{"formula": "Bi2CsRbS4", "sg": "C2, no. 5", "xc": "HSE06", "remark": "doubtful: it includes the strain energy of another functional's geometry", "ΔH_f [eV per atom]": -0.8}
{"formula": "Ta3WRu2", "sg": "P4/mmm", "case": "(101) surface, 6.0 Å film", "xc": "r2SCAN+SOC", "remark": "doubtful: it includes the strain energy of another functional's geometry", "specific surface energy [J/m^2]": 3.3}
{"formula": "Mg5Sr", "sg": "P6/mmm, no. 191", "xc": "r2SCAN", "ΔH_f [eV per atom]": -0.1}
{"formula": "Ni2Sc2Zn", "case": "slab cut parallel to the (010) plane, about 8 Å thick (on the ordered crystal's own axes), with Pt for the outermost Ni", "xc": "HSE06", "theoretical band gap E_g [eV]": 0.0}
{"formula": "HfInIr2", "sg": "I4/mmm, no. 139", "case": "(100) face, 8.6 Å film", "xc": "HSE06", "remark": "doubtful: it includes the strain energy of another functional's geometry", "specific surface energy [J/m^2]": 2.2}
{"formula": "Rh2SiTi", "sg": "I4/mmm, no. 139", "case": "neutral Si on the Rh site (Si_Rh), 32-atom cell, from the pure elements", "xc": "r2SCAN+SOC", "remark": "doubtful: it includes the strain energy of another functional's geometry", "E_form [eV]": 2.6}
{"formula": "413 MAX phase AlN3Ti4", "case": "Pb at the Ti position (Pb_Ti) (6-fold site), 12.5% Pb", "xc": "HSE06", "theoretical gap between the highest occupied and lowest unoccupied levels [eV]": 0.000}
{"formula": "AlIn4P4Sb", "sg": "Cm, no. 8", "xc": "PBEsol", "theoretical gap between the highest occupied and lowest unoccupied levels [eV]": 0.000}
{"formula": "CrGeO4", "sg": "I41md, no. 109", "xc": "optB88-vdW+U", "net magnetization [Bohr magnetons per atom]": 0.3}
{"formula": "Ga4AlPSb4", "sg": "R3m", "case": "(11-20) surface, 8.5 Å film", "xc": "HSE06", "remark": "doubtful: it includes the strain energy of another functional's geometry", "specific surface energy [J/m^2]": 0.5}
{"formula": "MoPdPt", "sg": "Imm2, no. 44", "case": "(110) face, 11.2 Å film", "xc": "PET-OMAD-S (machine-learned potential)", "specific surface energy [J/m^2]": 2.1}
{"formula": "Ba2Au3CuAs4", "sg": "C222", "case": "Cd substituting for Au (5-fold site), 1 in 9", "xc": "PET-OMAD-S (machine-learned potential)", "ΔE_sub [eV]": 0.2}
{"formula": "H6Na2O6Pt", "sg": "P-3, no. 147", "case": "freestanding sheet, 2 layers", "xc": "HISS+SOC", "ionisation energy [eV]": 6.5}
{"formula": "Pd8W", "sg": "I4/mmm, no. 139", "xc": "PBEsol", "density of states N(E) averaged over approximately E_F ± 0.2 eV [states/eV per atom]": 0.792}
{"formula": "AlInN3Y", "sg": "P21, no. 4", "case": "neutral Al on the Y site (Al_Y), 36-atom cell", "xc": "evGW0@r2SCAN", "theoretical widest gap in the density of states around E_F [eV]": 2.826, "theoretical gap between the highest occupied and lowest unoccupied levels [eV]": 2.826}
{"formula": "Mo2GaC MAX phase", "sg": "P63/mmc", "case": "Sb substituting for Mo, 1 in 16", "xc": "r2SCAN", "ΔE_sub [eV]": 4.1}
{"formula": "Pd4Ni2Pt3", "sg": "Fmm2", "xc": "LDA", "net magnetization [Bohr magnetons per atom]": 0.3}
{"formula": "Ag15BiIn4", "sg": "P4/mmm, no. 123", "case": "neutral vacant In site (Va_In) (site 1 of 2), 40-atom cell", "xc": "mBEEF", "density of states N(E) averaged over approximately E_F ± 0.4 eV [states/eV per atom]": 0.295}
{"formula": "α-magnesium chloride", "case": "freestanding sheet, 2 layers", "xc": "rev-vdW-DF2", "cleaving energy [J/m^2]": 0.2}
{"formula": "AlCrFeHf", "sg": "F-43m, no. 216", "case": "(110) face, 8.6 Å film", "xc": "r2SCAN", "remark": "doubtful", "specific surface energy [J/m^2]": 2.3}
{"formula": "Ga2In6O8Pt", "sg": "Fm-3m, no. 225", "case": "Zn at the Ga position (Zn_Ga), 1 in 4", "xc": "r2SCAN+rVV10", "net spin magnetization integrated over the cell [μB]": 1, "highest spin moment of any atom [μB]": 0.037}
{"formula": "La2Nb2O5S2", "sg": "I4/mmm, no. 139", "xc": "WC", "remark": "doubtful: it includes the strain energy of another functional's geometry", "ΔH_f [eV per atom]": -2.8}
{"formula": "As5Ca8S", "sg": "I-4, no. 82", "case": "neutral vacant As site (Va_As) (site 2 of 2), 28-atom cell", "xc": "r2SCAN", "average displacement of first-nearest-neighbor atoms away from the defect site [Å]": 0.121, "maximum atomic displacement in the host lattice [Å]": 0.209}
{"formula": "BaO6RuV", "sg": "P312, no. 149", "case": "(11-20) face, 5.1 Å film", "xc": "r2SCAN", "remark": "not the ground state", "ionisation energy [eV]": 6.0}